Simulation summary

Formula & Symmetry & System & Theory & Remark & Result \\
\hline
GaN (gallium mononitride) & - & point defect Zn_Ga & r²SCAN & - & nearest-neighbor Zn-N distance (charge state 0) 1.99 Å; magnitude of the Zn displacement from its lattice site for defect charge 0 0.05 Å; nearest-neighbor Zn-N distance (charge state -1) 2.01 Å; magnitude of the Zn displacement from its lattice site for defect charge -1 0.01 Å \\
SF4 adsorbate on a clean RuAl(110) substrate & - & coverage 1.00 per nm², reacted: split into SF (on Ru), F (on Al) and 2 × F (on Al and Ru), 3 S-F bonds opened & r2SCAN+rVV10 & this method missed its lab check; other products may be lower & reactive adsorption energy from the gas (negative if exothermic) -7.06 eV \\
polar orthorhombic ZrO2 (space group 29) with cation-site Yb at 12.5% and compensating O vacancies on 3.12% of the O sublattice & - & 0 GPa, Zr28Yb4O62 quasirandom supercell, single configuration & LDA & not checked against measurements; 4f levels left out & theoretical bandgap (counting any defect levels) 3.62 eV \\
CH3CH2CH2CH3 adsorbed on the W (110) facet & - & - & optB88-vdW//rev-vdW-DF2 & the same calculation in rev-vdW-DF2 missed its lab check & adsorption energy E_ads (negative = bound) -0.55 eV; E_f (vs. CH4(g), H2(g)) 1.41 eV \\
amorphous HfO2 with 6.7 F/nm² & - & ligand transfer F* + HI → I* + HF, which hands I to a top Hf atom (originally bonded to 5 F and 1 O), 1.19 nm² slab cell & rev-vdW-DF2//r2SCAN+rVV10 & r2SCAN+rVV10 missed its lab check on barriers; one patch of a glass that a learned potential made; the barrier may be largely the molecule's release from another site; the products lie above the transition state; the saddle covers only part of the step; the surface is metastable, as it has a lower form & activation energy from the adsorbed state 0.65 eV; apparent activation barrier relative to the separated reactants 0.15 eV; maximum energy climb along the path through desorption, from any state to a later one 0.82 eV \\
self-diffusion along the symmetric tilt grain boundary of hcp Ru (boundary plane (11-24), tilt axis [1-100]) & - & - & r²SCAN & this method missed its lab check & activation energy Q for diffusion parallel to [1-100], incl. any defect formation 3.19 eV; activation energy Q for diffusion parallel to [22-4-3], incl. any defect formation 2.76 eV; minimum activation energy over directions, referenced to bulk diffusion -2.51 eV \\
surface reaction CH3C(O)NCH(ads) + O(ads) → CH3C(O)NC(ads) + OH(ads) on Ir(111) & - & - & harmonic transition-state theory on optB88-vdW//rev-vdW-DF2 & the same calculation in rev-vdW-DF2 missed its lab check on barriers & log10 of the forward rate constant in site⁻¹ s⁻¹ at 200 °C and unit coverages 0.5; log10 of the forward rate constant in site⁻¹ s⁻¹ at 300 °C and unit coverages 2.8; log10 of the forward rate constant in site⁻¹ s⁻¹ at 400 °C and unit coverages 4.5; log10 of the reverse reaction rate per site in s⁻¹ at unit coverages and 300 °C 1.7 \\
Si(111) with a full layer of H, one on each top Si atom & - & etch step Cl(g) → Cl (on the site's own Si), with the surface's Si-Si (the named bond) parted (the first reaction of Cl• near the Si-Si back bond of (*Si)2SiCl2; once the site has reacted with 1 HCl), 1.15 nm² slab cell & RPBE//r2SCAN+rVV10 & r2SCAN+rVV10 missed its lab check on barriers; a barrierless path may exist; another bond may react more easily; its electronic state is in doubt; semilocal DFT tends to lower or remove radicals' barriers; the etchant has already bound at the start; the path was followed in a higher electronic state; the saddle may be that of another motion; without the halogen atom's spin-orbit coupling & apparent activation barrier relative to the separated reactants -0.75 eV \\
dissociation of an isolated LaCl3(PH3) molecule into LaCl2(PH3) and Cl⁻ upon capture of a free electron & - & - & B2GP-PLYP-D3(BJ)//ωB97X-D3(BJ) & not checked against measurements & thermochemical threshold Eth(0 K) 2.03 eV \\
rutile germanium(IV) oxide & P4_2/mnm & Si_Ge–V_Ge center, most stable configuration of each charge state & r²SCAN & the supercell may bias an open shell's anisotropy; not checked against measurements & min eig(Pij), elastic dipole tensor, q = -2, EF − E_VBM = 0 (positive for expansion) -8.0 eV; P2 (principal elastic dipole components ordered P1 ≤ P2 ≤ P3, positive = expansive), q = -2, EF = E_VBM 1.2 eV; elastic dipole tensor, max. principal value (q = -2, EF at VBM, > 0 for expansion) 4.5 eV \\
tetragonal rutile tin(IV) oxide & - & point defect As_Sn, optimal growth conditions for doping, As at -1.23 eV and Sn at -3.03 eV on a chemical-potential scale where the pure elements are 0 & r2SCAN with HSE06 band edges & not checked against measurements & defect formation energy ΔHD,q (q = +1, EF = EV) -1.71 eV; midgap formation energy -0.28 eV \\
the gas-phase dissociative ionization e⁻ + HfCl4(thf) → HfCl4⁺ + THF + 2 e⁻ & - & thf: tetrahydrofuran & B2GP-PLYP-D3(BJ)//ωB97X-D3(BJ) & not checked against measurements & thermochemical threshold Eth(0 K) 12.48 eV \\
layered hexagonal GaN doped with 16.7 cat% Gd, held flat & - & in-plane lattice fixed to that of wurtzite (0001) at -2% biaxial strain, one Ga40Gd8N48 special quasirandom structure & HSE06 on r2SCAN+rVV10 geometries & this method missed its lab check; 4f levels left out & theoretical bandgap (counting any defect levels) 2.59 eV \\
alpha-quartz silicon(IV) oxide & - & point defect Ir_Si, spin-polarized, total moment 2 μB at charge state -1 and 1 μB at charge state -2 & r²SCAN & this method missed its lab check & charge-state transition level (-/2-) referenced to the VBM 5.64 eV; charge-state transition level (-/2-) under the CBM 0.97 eV \\
tetragonal SrPt2As2 & P4/nmm & cell and coordinates from the r²SCAN meta-GGA & PBEsol + Boltzmann transport with a constant mean free path & not checked against measurements & transverse orbital magnetoresistance Δρ/ρ at Bλ = 100 T nm (averaged over three axes) 2.2 %; transverse orbital magnetoresistance Δρ/ρ at Bλ = 1000 T nm (averaged over three axes) 55 %; orbital magnetoresistance with field parallel to current (average of three axes, B times mean free path = 100 T nm) 1.1 %; orbital magnetoresistance with field parallel to current (average of three axes, B times mean free path = 1000 T nm) 15 % \\
clean (111) facet of Pt & - & HfCl4 adsorbed on a full inhibitor layer of acetylacetone (enol) (bound by Hacac → C5H7O2* + ½ H2; 2.4 per nm²), less one molecule per cell,, in-plane cell area 1.67 nm² & r2SCAN+rVV10 & not checked against measurements & ΔE_ads for the molecularly adsorbed state (negative = stable) -2.15 eV \\